DFT results

We ran B3LYP-D4/C-PCM on the fourth transition state in the aqueous cleavage of the Si-O bond of Si(NH2)2(OH)-OSiH3 (a cluster model of silicon oxynitride) by HF with H3O⁺ (3 further explicit waters, etchant at 1 mol/L, its parts already together, associative path; at this point: 2 H transfers) and found that its d(Si–O) for the bond to the leaving group is 1.757 Å and its abs(ν_imag) is 433 1/cm.

When bis(ethylcyclopentadienyl)ruthenium adsorbed on a full inhibitor layer of diethyl sulfide (bound by Et2S → C4H9S* + ½ H2; 2.7 per nm²) on bare Cu(111) surface (1.48 nm² surface unit cell) is calculated with transition-state theory on optB88-vdW//r2SCAN+rVV10 (remark: not checked against measurements; with estimated vibrations), the Arrhenius E_des for intact molecular desorption at 250 °C is 0.75 eV, the log10 k_des (k_des in s⁻¹) for desorption of the intact molecule at 150 °C is 9.3, the log10 k_des (k_des in s⁻¹) for desorption of the intact molecule at 250 °C is 11.1 and the log10 k_des (k_des in s⁻¹) for desorption of the intact molecule at 350 °C is 12.2.

We ran DFT (r2SCAN) on Li migration by the interstitial mechanism in 4H-SiC (space group P63mc) (path: the lowest for long-range travel within one plane, charge +1) (remark: not checked against measurements) and found that its migration energy is 2.01 eV.

When the reaction P2(g) → P2* (adsorption of a growth species) on clean GaP(001)-2×4 with mixed dimers (2.36 nm² cell) is calculated with HSE06-D3(BJ)//r2SCAN+rVV10 (remark: a bond of the slab itself opens; its k-points omit Γ, so the gap may be too wide), the calculated gap of the thin slab with its surface states (before adsorption) is 1.93 eV, the highest occupied level of the slab (before adsorption, relative to vacuum) is -5.06 eV, the lowest unoccupied level of the slab (before adsorption, relative to vacuum) is -3.12 eV, the calculated gap of the thin slab with its surface states (with the molecule adsorbed) is 1.79 eV, the highest occupied level of the slab (with the molecule adsorbed, relative to vacuum) is -5.13 eV and the lowest unoccupied level of the slab (with the molecule adsorbed, relative to vacuum) is -3.34 eV.